DFT results

- (103)-oriented Al2 Ba1 Mg5 surface in Immm, #71: r²SCAN work function 3.68 eV
- YInO3 in P63cm, gap: G0W0, wavelength: 450, height: 90: r2SCAN with the gap of G0W0 from r2SCAN, with independent particles highest principal refractive index at 450 nm 1.99
- La1 O4 Sc2 in Cmcm, #63: r²SCAN net moment 0.00 μB/atom
- (101̄3)-oriented Mn1 Ru3 surface in P6₃/mmc, #194: r²SCAN work function 4.39 eV
- S4 Zr3 in Cmmm, #65: r²SCAN volume 19.7 Å³/atom
- Ga1 Rh2 Ta1 in I4/mmm, #139: Eliashberg theory (on r2SCAN's linear response, with PBEsol's spin-orbit correction) Sommerfeld coefficient γ in r2SCAN, with any correction for spin-orbit coupling 3.36 mJ/(mol K²), superconducting temperature by anisotropic Eliashberg theory in r2SCAN, with any correction for spin-orbit coupling 0.0 K, electron-phonon coupling λ 0.26, superconducting temperature by isotropic Eliashberg theory in r2SCAN, with any correction for spin-orbit coupling 0.0 K, product of λ and the phonons' mean square energy in r2SCAN, with any correction for spin-orbit coupling 87 meV², logarithmic mean energy of the phonons that couple 14.9 meV
- Ag7 Pd1 in Fm3̄m, #225: r²SCAN bulk modulus 113 GPa
- (101̄7)-oriented C3 Cr2 Ta2 surface in R3̄m, #166: r²SCAN surface energy 1.76 J/m2
- NbMo4 in R-3m: G0W0 from r2SCAN lifetime of electrons at 2 eV by G0W0 17.3 fs, inelastic mean free path of electrons at 2 eV by G0W0 7.6 nm, inelastic mean free path of electrons at 5 eV by G0W0 1.4 nm, lifetime of holes at 2 eV by G0W0 10.8 fs, inelastic mean free path of holes at 2 eV by G0W0 4.8 nm
- La2 N1 O1 in R3̄m, #166: GGA-PBEsol computed band gap 0.00 eV
- Si2 Te1 in R3̄m, #166: vdW-DF-cx density 4.16 g/cm³, energy above competing phases 250 meV/atom, states at Fermi level 0.44 per eV per atom
- (100)-oriented Er2 Ir3 Sn5 surface in Cmc2₁, #36: r²SCAN work function 4.33 eV